Formula	Case	Functional	Remark	Result
free-standing (111) slab of nonpolar orthorhombic (Pbcn) HfO₂ with 5 cation layers	indexed using lattice parameters 4.9, 5.7 and 5.2 Å, applied biaxial strain of -3%, nothing adsorbed	r²SCAN+rVV10	not checked against measurements; the film left that phase as it relaxed, and what it became depends on the search	mean bond length in cation layer 1 (counted from the surface, mean of both faces) 2.093 Å; mean bond length in cation layer 2 (counted from the surface, mean of both faces) 2.110 Å; mean bond length in cation layer 3 (counted from the surface, mean of both faces) 2.109 Å
a free-standing (101) film of 8 cation layers cut from monoclinic (P21/c) Hf0.5Zr0.5O2	Hf and Zr in alternate planes, bare	r²SCAN+rVV10	not checked against measurements	mean bond length in cation layer 1 (counted from the surface, mean of both faces) 2.028 Å; mean bond length in cation layer 2 (counted from the surface, mean of both faces) 2.112 Å; mean bond length in cation layer 3 (counted from the surface, mean of both faces) 2.131 Å; mean bond length in cation layer 4 (counted from the surface, mean of both faces) 2.133 Å
a free-standing (111) film of 5 cation layers cut from polar orthorhombic (Pca21) ZrO2	polar axis c, with 4 × (O replaced by NH) on each face per 46 Å² cell	r²SCAN+rVV10	not checked against measurements	mean bond length in cation layer 1 (counted from the polarization's positive face) 2.157 Å; mean bond length in cation layer 2 (counted from the polarization's positive face) 2.144 Å; mean bond length in cation layer 3 (counted from the polarization's positive face) 2.139 Å; mean bond length in cation layer 4 (counted from the polarization's positive face) 2.157 Å; mean bond length in cation layer 5 (counted from the polarization's positive face) 2.154 Å